Computed values

Calculations on As substituting for Ir in VIr3 [Pm-3m] (8.33% As) with r2SCAN meta-GGA yield a density of states within about 0.4 eV of the Fermi level of 0.648 states/eV per atom, a spin polarisation near the Fermi level of 46.64 %, a net spin moment of the cell of 2.073 μB and a largest spin moment on one atom of 0.900 μB.
With DFT (PBEsol), we obtain for neutral antisite Al on the Si sublattice in CoAl6Si2 [P31m] (simulation box of 27 atoms) a density of states within about 0.4 eV of the Fermi level of 0.270 states/eV per atom.
Calculations on Ta4MoSSe9 [R3m] with r2SCAN+D3(BJ) yield a density of states within about 0.4 eV of the Fermi level of 0.520 states/eV per atom.
Calculations on SrMg6Ge2 [P4/mmm] with HSE06 hybrid DFT yield a density of states within about 0.4 eV of the Fermi level of 0.280 states/eV per atom.
Calculations on a Mg substitutional on Ti (next to 1 Al, 12 Fe and 3 Ti) in Ti3Fe8Al [P3m1] (1 out of 9) with optPBE-vdW (remark: doubtful) yield a density of states within about 0.4 eV of the Fermi level of 0.981 states/eV per atom, a spin polarisation near the Fermi level of 1.17 %, a net spin moment of the cell of 34.22 μB and a largest spin moment on one atom of 1.781 μB.
With r2SCAN+SOC, we obtain for a neutral B vacancy (8-fold site) in ScRh3B4 [P63/m] (simulation box of 32 atoms) a density of states within about 0.4 eV of the Fermi level of 0.262 states/eV per atom.
With r2SCAN meta-GGA, we obtain for a neutral Sb-on-Ta antisite in Zr5TaSb2 [C2/c] (32-atom cell) a density of states within about 0.4 eV of the Fermi level of 0.782 states/eV per atom.
With DFT (PBEsol), we obtain for a neutral H interstitial in La5Pb3S [P63/mcm] (36-atom cell) a density of states within about 0.4 eV of the Fermi level of 0.747 states/eV per atom.
Calculations on shandite-type Pd3Pb2Se2 with MS-B86bl yield a density of states within about 0.4 eV of the Fermi level of 0.375 states/eV per atom.
Calculations on neutral antisite vanadium on the P sublattice (9-fold site) in VNiP [P-62m] (simulation box of 27 atoms) with SCAN+rVV10 yield a density of states within about 0.4 eV of the Fermi level of 0.874 states/eV per atom.
Calculations on MgNi4P2 [P42/mnm] with HISS yield a density of states within about 0.4 eV of the Fermi level of 0.355 states/eV per atom.
With GAM, we obtain for a substitutional Sc impurity in cobalt (Co) [Fm-3m] (1 out of 27) a density of states within about 0.4 eV of the Fermi level of 1.118 states/eV per atom, a spin polarisation near the Fermi level of -76.15 % and a largest spin moment on one atom of 1.890 μB.
With r2SCAN meta-GGA, we obtain for Sr3Mg4La [P4/mmm] a density of states within about 0.4 eV of the Fermi level of 0.891 states/eV per atom.
With optPBE-vdW, we obtain for HfPdCu [P4/mmm] a density of states within about 0.4 eV of the Fermi level of 0.471 states/eV per atom.
Calculations on a Re substitutional on Mn in Mn2Al [I4/mmm] (1 out of 18) with r2SCAN meta-GGA yield a density of states within about 0.4 eV of the Fermi level of 0.769 states/eV per atom.
Calculations on a neutral P vacancy in Zr5Pb3P [P63/mcm] (simulation box of 36 atoms) with r2SCAN+rVV10 yield a density of states within about 0.4 eV of the Fermi level of 0.548 states/eV per atom.
Calculations on Ir3B2 [Fdd2] with DFT-LDA yield a density of states within about 0.4 eV of the Fermi level of 0.585 states/eV per atom.
Calculations on a Ba substitutional on La in LaRuSi2 [P21/m] (1 out of 8) with HSE06 hybrid DFT yield a density of states within about 0.4 eV of the Fermi level of 0.309 states/eV per atom.
With LAK, we obtain for Nb5TaGe4 [P4/m] (remark: doubtful: the average over energy may be far from the value at the Fermi level itself, and can even change the other way) a density of states within about 0.4 eV of the Fermi level of 0.498 states/eV per atom.
With DFT-LDA, we obtain for Ta2WVS8 [Imm2] a density of states within about 0.4 eV of the Fermi level of 0.555 states/eV per atom.
Calculations on a neutral Pt vacancy (4-fold site) in MgLa2Pt3Sn4 [P-4m2] (simulation box of 30 atoms) with HSE06 hybrid DFT yield a density of states within about 0.4 eV of the Fermi level of 0.321 states/eV per atom.
Calculations on a N substitutional on C in Nb4C2SiGe [P-6m2] (1 out of 8) with r2SCAN meta-GGA yield a density of states within about 0.4 eV of the Fermi level of 0.367 states/eV per atom.
Calculations on a neutral Ga vacancy (site 3 of 4) in YZr2Ga9 [P4/mmm] (24-atom cell) with DFT (PBEsol) yield a density of states within about 0.4 eV of the Fermi level of 0.352 states/eV per atom.
With r2SCAN-L, we obtain for Ti2CrRh [P4/mmm] a density of states within about 0.4 eV of the Fermi level of 0.838 states/eV per atom.
With HSE06 hybrid DFT, we obtain for a neutral Sn vacancy in La3RhIn3Sn2 [P31m] (simulation box of 27 atoms) a density of states within about 0.4 eV of the Fermi level of 0.374 states/eV per atom.
With HSE06 hybrid DFT, we obtain for a neutral N interstitial defect in Nb5Mo5Si6 [P1] (simulation box of 32 atoms) a density of states within about 0.4 eV of the Fermi level of 0.440 states/eV per atom.
With optPBE-vdW, we obtain for neutral antisite Se on the Ge sublattice in Cu2MnGeSe4 [I-42m] (simulation box of 32 atoms) a density of states within about 0.4 eV of the Fermi level of 0.242 states/eV per atom, a spin polarisation near the Fermi level of 9.00 %, a net spin moment of the cell of 19.62 μB and a largest spin moment on one atom of 4.117 μB.
Calculations on Sn substituting for Al in SrGa2Al [Pnma] (1 in 8) with HSE06 hybrid DFT yield a density of states within about 0.4 eV of the Fermi level of 0.222 states/eV per atom.
With HISS, we obtain for Br substituting for Te in La3Te2S [P-3m1] (1 in 8) a density of states within about 0.4 eV of the Fermi level of 0.506 states/eV per atom.
With vdW-DF-cx, we obtain for Sr2Pt3AuSi4 [P-4m2] a density of states within about 0.4 eV of the Fermi level of 0.424 states/eV per atom.
With r2SCAN meta-GGA, we obtain for a Cu substitutional on Mg in Mg2AuIn [P4/mmm] (1 out of 16) a density of states within about 0.4 eV of the Fermi level of 0.318 states/eV per atom.
Calculations on TiPd3 [I4/mmm] with vdW-DF-cx yield a density of states within about 0.4 eV of the Fermi level of 0.662 states/eV per atom.